Computed values

When a Si dangling bond (backed by three C) with P in place of the Si (charge 0; 0.6 Å into the 4H-SiC from the interface at the Si face (0001) of 4H-SiC; nearest its centre are P at 0.0 Å, C at 1.9 Å and C at 1.9 Å) in a stack of 4H-SiC with SiO2 films on its polar faces is calculated with PBEsol on HSE06 geometries (remark: atoms' shifts narrowly missed their lab check; one small model of the interface), the defect-induced initial-state C 1s binding-energy shift for one atom 1.9 Å from the defect center (3rd highest value among 3 site types at that distance) is 0.38 eV, the initial-state contribution to the defect-induced C 1s binding-energy shift ΔEB of an individual atom 1.9 Å from the defect center (algebraically 2nd highest of 3 distinct shifts at that distance) is 0.47 eV, the initial-state C 1s core-electron binding energy shift (ΔCEBE) induced by the defect on one atom lying 1.9 Å from its centre, the highest in value of 3 classes at that radius is 0.53 eV, the change in Si 2p binding energy on introducing the defect (initial-state model, 2-atom average for the lower-valued of 2 kinds of site 3.0 Å from the defect centre) is 0.01 eV, the defect-induced Si 2p XPS binding energy shift in the initial-state approximation for the one atom of the higher-valued of 2 types located 3.0 Å from the center of the defect is 0.07 eV and the initial-state contribution to the defect-induced Si 2p binding-energy shift of an atom 3.1 Å from the defect's center is 0.07 eV.